First-principles data

Ta3Mo4 in R3m was studied in GGA-PBEsol, where its ΔEf equals -0.14 eV/atom.